Simulation summary

Q: What does r²SCAN give for ZrNiGe$_{2}$ [Pbam]?
A: The atomic volume is 15.6 Å³ per atom.

Q: What does r²SCAN give for the point defect H$_{\mathrm{i}}$ in PdPtBi$_{2}$ [P$\bar{3}$m1]?
A: The binding energy of an extra hydrogen atom to the host lattice is -0.68 eV, the relaxation volume of one H interstitial is 7.1 Å^3 and the difference in total cell magnetic moment (with minus without one interstitial H atom) is 0.00 Bohr magnetons.

Q: What does r²SCAN give for ZrBe$_{8}$Sn$_{7}$As$_{16}$ (102) [I$\bar{4}$] (remark: may be polar)?
A: The surface energy γ is 0.87 J/m^2.

Task: estimate the HSE06 result for LiSnSe$_{2}$ [Cm].
Answer: theoretical minimum direct band gap 2.26 eV, theoretical E$_{gap}$ with SO coupling 2.02 eV, ρ$_{calc}$ 4.39 g/cm3 and decomposition energy ΔE$_{d}$ (compound minus competing phases) 32 meV per atom

Q: What does r2SCAN+rVV10 give for Al$_{6}$Ge$_{5}$ [R$\bar{3}$c]?
A: The net spin moment is 0.00 μB per atom.

Task: estimate the BEEF-vdW, on RPBE's structures result for ScRhSb (110) [F$\bar{4}$3m] (slab: large).
Answer: ΔE$_{ads}$ of O* (DFT, BEEF-vdW) -1.46 eV

Q: What does HSE06 give for La24Al7MoO48 [Cm]?
A: The ρ$_{calc}$ is 5.84 g/cm3 and the decomposition energy ΔE$_{d}$ (compound minus competing phases) is 42 meV per atom.

Task: estimate the HSE06 result for Mg$_{5}$CdO$_{6}$ [C2/m].
Answer: theoretical band gap 4.55 eV

Task: estimate the r2SCAN+rVV10 result for La$_{2}$PbTe [P4/mmm].
Answer: ρ$_{calc}$ 7.28 g/cm3, decomposition energy ΔE$_{d}$ (compound minus competing phases) -8 meV per atom, atomisation energy per atom 4.89 eV per atom and density of states at the Fermi energy 0.28 per eV per atom

Q: What does r2SCAN+U give for YMoO$_{3}$ [Pnma] (element: O, face: (1 0 0))?
A: The surface oxygen vacancy formation energy is 4.99 eV.

Task: estimate the r2SCAN+rVV10 result for IrSb$_{2}$C$_{3}$O$_{3}$F$_{13}$ [P$\bar{1}$].
Answer: E$_{form}$ -1.91 eV per atom

Task: estimate the r²SCAN result for KCaFe$_{4}$P$_{4}$ [P4/mmm].
Answer: E$_{form}$ -0.61 eV per atom